First-principles data

Crystal & Functional & Remark & Result \\
\hline
glassy Ti$_{0.45}$Ta$_{0.23}$B$_{0.32}$ & r²SCAN & a learned potential made the glass & vibrational specific heat (harmonic, T = 100 K) 0.155 J g⁻¹ K⁻¹; vibrational specific heat (harmonic, T = 150 K) 0.219 J g⁻¹ K⁻¹; vibrational specific heat (harmonic, T = 200 K) 0.261 J g⁻¹ K⁻¹; vibrational specific heat (harmonic, T = 250 K) 0.290 J g⁻¹ K⁻¹; vibrational specific heat (harmonic, T = 300 K) 0.309 J g⁻¹ K⁻¹; vibrational specific heat (harmonic, T = 400 K) 0.334 J g⁻¹ K⁻¹ \\
Zr$_{0.47}$Si$_{0.29}$Y$_{0.24}$O$_{1.88}$ glass & r2SCAN+rVV10 & a learned potential made the glass & vibrational specific heat (harmonic, T = 500 K) 0.608 J g⁻¹ K⁻¹; vibrational specific heat (harmonic, T = 600 K) 0.633 J g⁻¹ K⁻¹ \\
silicon aluminum oxynitride glass (Al/(Si+Al) = 0.06, N/(N+O) = 0.13) & r2SCAN+rVV10 & a learned potential made the glass & vibrational specific heat (harmonic, T = 500 K) 0.970 J g⁻¹ K⁻¹; vibrational specific heat (harmonic, T = 600 K) 1.04 J g⁻¹ K⁻¹ \\
Ge$_{0.16}$Se$_{0.84}$ glass & r2SCAN+rVV10 & a learned potential made the glass & vibrational specific heat (harmonic, T = 100 K) 0.222 J g⁻¹ K⁻¹; vibrational specific heat (harmonic, T = 150 K) 0.264 J g⁻¹ K⁻¹; vibrational specific heat (harmonic, T = 200 K) 0.285 J g⁻¹ K⁻¹; vibrational specific heat (harmonic, T = 250 K) 0.296 J g⁻¹ K⁻¹; vibrational specific heat (harmonic, T = 300 K) 0.303 J g⁻¹ K⁻¹; vibrational specific heat (harmonic, T = 400 K) 0.310 J g⁻¹ K⁻¹ \\
Ge$_{0.3}$Te$_{0.34}$Se$_{0.36}$ glass & r2SCAN+rVV10 & a learned potential made the glass & vibrational specific heat (harmonic, T = 100 K) 0.194 J g⁻¹ K⁻¹; vibrational specific heat (harmonic, T = 150 K) 0.226 J g⁻¹ K⁻¹; vibrational specific heat (harmonic, T = 200 K) 0.241 J g⁻¹ K⁻¹; vibrational specific heat (harmonic, T = 250 K) 0.250 J g⁻¹ K⁻¹; vibrational specific heat (harmonic, T = 300 K) 0.255 J g⁻¹ K⁻¹; vibrational specific heat (harmonic, T = 400 K) 0.260 J g⁻¹ K⁻¹ \\
Mo$_{0.54}$B$_{0.4}$P$_{0.06}$ glass & r²SCAN & a learned potential made the glass & vibrational specific heat (harmonic, T = 100 K) 0.157 J g⁻¹ K⁻¹; vibrational specific heat (harmonic, T = 150 K) 0.228 J g⁻¹ K⁻¹; vibrational specific heat (harmonic, T = 200 K) 0.277 J g⁻¹ K⁻¹; vibrational specific heat (harmonic, T = 250 K) 0.312 J g⁻¹ K⁻¹; vibrational specific heat (harmonic, T = 300 K) 0.338 J g⁻¹ K⁻¹; vibrational specific heat (harmonic, T = 400 K) 0.370 J g⁻¹ K⁻¹ \\
amorphous Sn49In35Ge16 oxide & r2SCAN+rVV10 & a learned potential made the glass & vibrational specific heat (harmonic, T = 500 K) 0.451 J g⁻¹ K⁻¹; vibrational specific heat (harmonic, T = 600 K) 0.467 J g⁻¹ K⁻¹ \\
amorphous In$_2$O$_3$-SnO$_2$-GeO$_2$ (35.1 mol% In$_2$O$_3$ and 16.2 mol% GeO$_2$, balance SnO$_2$) & r2SCAN+rVV10 & a learned potential made the glass & vibrational specific heat (harmonic, T = 100 K) 0.163 J g⁻¹ K⁻¹; vibrational specific heat (harmonic, T = 150 K) 0.239 J g⁻¹ K⁻¹; vibrational specific heat (harmonic, T = 200 K) 0.299 J g⁻¹ K⁻¹; vibrational specific heat (harmonic, T = 250 K) 0.343 J g⁻¹ K⁻¹; vibrational specific heat (harmonic, T = 300 K) 0.376 J g⁻¹ K⁻¹; vibrational specific heat (harmonic, T = 400 K) 0.417 J g⁻¹ K⁻¹ \\
amorphous As38Ge22Te40 & r2SCAN+rVV10 & a learned potential made the glass & vibrational specific heat (harmonic, T = 500 K) 0.257 J g⁻¹ K⁻¹; vibrational specific heat (harmonic, T = 600 K) 0.258 J g⁻¹ K⁻¹ \\
glassy Mo$_{0.56}$Ni$_{0.32}$Nb$_{0.12}$ & r²SCAN & a learned potential made the glass & vibrational specific heat (harmonic, T = 100 K) 0.183 J g⁻¹ K⁻¹; vibrational specific heat (harmonic, T = 150 K) 0.235 J g⁻¹ K⁻¹; vibrational specific heat (harmonic, T = 200 K) 0.260 J g⁻¹ K⁻¹; vibrational specific heat (harmonic, T = 250 K) 0.272 J g⁻¹ K⁻¹; vibrational specific heat (harmonic, T = 300 K) 0.280 J g⁻¹ K⁻¹; vibrational specific heat (harmonic, T = 400 K) 0.288 J g⁻¹ K⁻¹ \\
glassy Ni$_{0.67}$Ca$_{0.16}$W$_{0.05}$P$_{0.12}$ & r²SCAN & a learned potential made the glass & vibrational specific heat (harmonic, T = 100 K) 0.241 J g⁻¹ K⁻¹; vibrational specific heat (harmonic, T = 150 K) 0.316 J g⁻¹ K⁻¹; vibrational specific heat (harmonic, T = 200 K) 0.356 J g⁻¹ K⁻¹; vibrational specific heat (harmonic, T = 250 K) 0.378 J g⁻¹ K⁻¹; vibrational specific heat (harmonic, T = 300 K) 0.391 J g⁻¹ K⁻¹; vibrational specific heat (harmonic, T = 400 K) 0.405 J g⁻¹ K⁻¹ \\
glassy Ni$_{0.78}$Hf$_{0.22}$ & r²SCAN & a learned potential made the glass; some cells are partly ordered & vibrational specific heat (harmonic, T = 100 K) 0.181 J g⁻¹ K⁻¹; vibrational specific heat (harmonic, T = 150 K) 0.230 J g⁻¹ K⁻¹; vibrational specific heat (harmonic, T = 200 K) 0.254 J g⁻¹ K⁻¹; vibrational specific heat (harmonic, T = 250 K) 0.267 J g⁻¹ K⁻¹; vibrational specific heat (harmonic, T = 300 K) 0.275 J g⁻¹ K⁻¹; vibrational specific heat (harmonic, T = 400 K) 0.283 J g⁻¹ K⁻¹ \\